- Hf₃InN₂(101̄2) surface (P6₃/mmc): r²SCAN surface energy 1.72 J/m2
- Re₅Sc₃W(101̄1) surface (R3̄m): PBEsol surface energy 2.82 J/m2
- Hf₃N₈Y₅(110) surface (P4/mmm): r²SCAN surface energy 1.26 J/m2
- Sr2SeF2 (P-3m1), (01-13) surface: r²SCAN surface energy 0.52 J/m2
- ZnIn16Al14SiP32 (P1), (10-1) surface: r2SCAN+rVV10 surface energy 0.99 J/m2
- Ag₂HgS₃SeSi(001) surface (Cm): r²SCAN surface energy 0.30 J/m2
- Pd3Al5 (R-3m), (0001) surface: r²SCAN surface energy 1.39 J/m2
- Lu₂O₇Sc₃(203̄) surface (Cm): r²SCAN surface energy 1.32 J/m2